| Formula | System | Theory | Remark | Result |
|---|---|---|---|---|
| Nb–Bi pair (neutral atoms, isolated) | lowest potential curve found, separated-atom asymptote set to zero | scalar-relativistic CCSD(T) | not checked against measurements; lacks spin-orbit coupling, which matters here | interatomic potential at 1.1 Å 198.5 eV; interatomic potential at 1.2 Å 133.5 eV; interatomic potential at 1.3 Å 90.81 eV; interatomic potential at 1.4 Å 61.63 eV; interatomic potential at 1.6 Å 27.36 eV; interatomic potential at 1.8 Å 10.86 eV |
| In–Pt pair (neutral atoms, isolated) | lowest potential curve found, separated-atom asymptote set to zero | scalar-relativistic ωB97M-V | not checked against measurements; lacks spin-orbit coupling, which matters here | interatomic potential at 1.1 Å 195.9 eV; interatomic potential at 1.2 Å 126.8 eV; interatomic potential at 1.3 Å 82.35 eV; interatomic potential at 1.4 Å 52.82 eV; interatomic potential at 1.5 Å 33.05 eV; interatomic potential at 1.6 Å 20.04 eV |
| an isolated pair of neutral Be and Tc atoms | lowest electronic state found, relative to the separate atoms | scalar-relativistic CCSD(T) | not checked against measurements | interatomic potential at 0.1 Å 11641.0 eV; interatomic potential at 0.125 Å 8011.9 eV; interatomic potential at 0.15 Å 5791.4 eV; interatomic potential at 0.2 Å 3390.6 eV; interatomic potential at 0.25 Å 2203.7 eV; interatomic potential at 0.3 Å 1494.0 eV |
| an isolated pair of neutral Tc and In atoms | lowest electronic state found, relative to the separate atoms | scalar-relativistic MP2 | not checked against measurements | interatomic potential at 1.5 Å 28.18 eV; interatomic potential at 1.6 Å 19.27 eV; interatomic potential at 1.8 Å 7.345 eV; interatomic potential at 2 Å 2.261 eV; interatomic potential at 2.2 Å 0.339 eV; interatomic potential at 2.4 Å -0.494 eV |
| an isolated pair of neutral Mn and As atoms | lowest electronic state found, relative to the separate atoms | scalar-relativistic r2SCAN | not checked against measurements | interatomic potential at 2 Å -1.335 eV; interatomic potential at 2.2 Å -1.789 eV |
| an isolated pair of neutral Ne and Ti atoms | lowest electronic state found, relative to the separate atoms | scalar-relativistic r2SCAN | not checked against measurements; r2SCAN's free Ti atom has a configuration that isn't the lowest in CCSD(T) | interatomic potential at 2.2 Å 0.280 eV; interatomic potential at 2.4 Å 0.136 eV; interatomic potential at 2.6 Å 0.068 eV; interatomic potential at 2.8 Å 0.033 eV |
| Ta–Bi pair (neutral atoms, isolated) | lowest potential curve found, separated-atom asymptote set to zero | scalar-relativistic Hartree-Fock | not checked against measurements; lacks spin-orbit coupling, which matters here | interatomic potential at 1.2 Å 155.7 eV; interatomic potential at 1.3 Å 105.4 eV; interatomic potential at 1.4 Å 71.53 eV; interatomic potential at 1.5 Å 48.83 eV; interatomic potential at 1.6 Å 33.34 eV; interatomic potential at 1.8 Å 15.33 eV |
| He–Pd pair (neutral atoms, isolated) | lowest potential curve found, separated-atom asymptote set to zero | scalar-relativistic r2SCAN | not checked against measurements | interatomic potential at 0.3 Å 811.8 eV; interatomic potential at 0.35 Å 562.4 eV; interatomic potential at 0.4 Å 395.1 eV; interatomic potential at 0.45 Å 281.8 eV; interatomic potential at 0.5 Å 204.2 eV; interatomic potential at 0.6 Å 112.4 eV |
| He–Rb pair (neutral atoms, isolated) | lowest potential curve found, separated-atom asymptote set to zero | scalar-relativistic MP2 | not checked against measurements | interatomic potential at 0.3 Å 657.3 eV; interatomic potential at 0.35 Å 475.1 eV; interatomic potential at 0.4 Å 354.3 eV; interatomic potential at 0.45 Å 267.8 eV; interatomic potential at 0.5 Å 204.1 eV; interatomic potential at 0.6 Å 122.1 eV |
| Sn–Cs pair (neutral atoms, isolated) | lowest potential curve found, separated-atom asymptote set to zero | scalar-relativistic ωB97M-V | not checked against measurements | interatomic potential at 2.4 Å 1.627 eV; interatomic potential at 2.6 Å 0.427 eV; interatomic potential at 2.8 Å -0.506 eV; interatomic potential at 3 Å -1.096 eV |
| C–Os pair (neutral atoms, isolated) | lowest potential curve found, separated-atom asymptote set to zero | scalar-relativistic CCSD(T) | not checked against measurements | interatomic potential at 0.5 Å 691.3 eV; interatomic potential at 0.6 Å 382.7 eV |
| an isolated pair of neutral Xe and Ir atoms | lowest electronic state found, relative to the separate atoms | scalar-relativistic LDA | not checked against measurements | interatomic potential at 0.9 Å 521.3 eV; interatomic potential at 1 Å 329.6 eV; interatomic potential at 1.1 Å 209.9 eV |
| In–La pair (neutral atoms, isolated) | lowest potential curve found, separated-atom asymptote set to zero | scalar-relativistic r2SCAN | not checked against measurements | interatomic potential at 0.35 Å 9905.4 eV; interatomic potential at 0.4 Å 6914.6 eV; interatomic potential at 0.45 Å 4952.5 eV; interatomic potential at 0.5 Å 3637.9 eV; interatomic potential at 0.6 Å 2007.6 eV; interatomic potential at 0.7 Å 1184.3 eV |
| Mn–Co pair (neutral atoms, isolated) | lowest potential curve found, separated-atom asymptote set to zero | scalar-relativistic PBE0 | not checked against measurements | interatomic potential at 2 Å 0.082 eV |
| F–Cs pair (neutral atoms, isolated) | lowest potential curve found, separated-atom asymptote set to zero | scalar-relativistic Hartree-Fock | not checked against measurements | interatomic potential at 0.2 Å 8876.0 eV; interatomic potential at 0.25 Å 5470.0 eV; interatomic potential at 0.3 Å 3625.5 eV; interatomic potential at 0.35 Å 2533.3 eV; interatomic potential at 0.4 Å 1809.8 eV; interatomic potential at 0.45 Å 1310.3 eV |
| H–P pair (neutral atoms, isolated) | lowest potential curve found, separated-atom asymptote set to zero | scalar-relativistic Hartree-Fock | not checked against measurements | interatomic potential at 0.25 Å 253.6 eV; interatomic potential at 0.3 Å 179.8 eV; interatomic potential at 0.35 Å 133.7 eV; interatomic potential at 0.4 Å 102.1 eV; interatomic potential at 0.45 Å 78.96 eV; interatomic potential at 0.5 Å 61.16 eV |
| Ar–Re pair (neutral atoms, isolated) | lowest potential curve found, separated-atom asymptote set to zero | scalar-relativistic PBE0 | not checked against measurements; lacks spin-orbit coupling, which matters here | interatomic potential at 2.8 Å 0.392 eV; interatomic potential at 3 Å 0.234 eV; interatomic potential at 3.25 Å 0.116 eV; interatomic potential at 3.5 Å 0.052 eV |
| Cu–Rh pair (neutral atoms, isolated) | lowest potential curve found, separated-atom asymptote set to zero | scalar-relativistic LDA | not checked against measurements | interatomic potential at 1.3 Å 26.69 eV; interatomic potential at 1.4 Å 15.23 eV; interatomic potential at 1.5 Å 8.098 eV; interatomic potential at 1.6 Å 3.642 eV; interatomic potential at 1.8 Å -0.921 eV; interatomic potential at 2 Å -2.622 eV |
| F–La pair (neutral atoms, isolated) | lowest potential curve found, separated-atom asymptote set to zero | scalar-relativistic r2SCAN | not checked against measurements | interatomic potential at 0.2 Å 9012.3 eV; interatomic potential at 0.25 Å 5535.0 eV; interatomic potential at 0.3 Å 3660.4 eV; interatomic potential at 0.4 Å 1798.4 eV; interatomic potential at 0.45 Å 1292.7 eV; interatomic potential at 0.5 Å 948.7 eV |
| Pb–Bi pair (neutral atoms, isolated) | lowest potential curve found, separated-atom asymptote set to zero | scalar-relativistic Hartree-Fock | not checked against measurements | interatomic potential at 1 Å 464.3 eV; interatomic potential at 1.1 Å 298.2 eV |
| Si–In pair (neutral atoms, isolated) | lowest potential curve found, separated-atom asymptote set to zero | scalar-relativistic Hartree-Fock | not checked against measurements | interatomic potential at 2 Å 1.329 eV; interatomic potential at 2.2 Å -0.396 eV |
| an isolated pair of neutral N and Sc atoms | lowest electronic state found, relative to the separate atoms | scalar-relativistic CCSD(T) | not checked against measurements | interatomic potential at 0.1 Å 10776.5 eV; interatomic potential at 0.125 Å 7562.5 eV; interatomic potential at 0.15 Å 5572.8 eV; interatomic potential at 0.2 Å 3276.8 eV; interatomic potential at 0.25 Å 2054.0 eV; interatomic potential at 0.3 Å 1358.3 eV |
| Cl–Ni pair (neutral atoms, isolated) | lowest potential curve found, separated-atom asymptote set to zero | scalar-relativistic LDA | not checked against measurements | interatomic potential at 0.2 Å 9008.1 eV; interatomic potential at 0.25 Å 5623.0 eV; interatomic potential at 0.3 Å 3653.9 eV; interatomic potential at 0.35 Å 2443.1 eV; interatomic potential at 0.4 Å 1693.4 eV; interatomic potential at 0.45 Å 1217.6 eV |
| Mg–Cd pair (neutral atoms, isolated) | lowest potential curve found, separated-atom asymptote set to zero | scalar-relativistic r2SCAN | not checked against measurements | interatomic potential at 0.5 Å 1108.7 eV; interatomic potential at 0.6 Å 632.2 eV; interatomic potential at 0.7 Å 386.4 eV; interatomic potential at 0.8 Å 248.3 eV; interatomic potential at 0.9 Å 160.7 eV; interatomic potential at 1 Å 102.8 eV |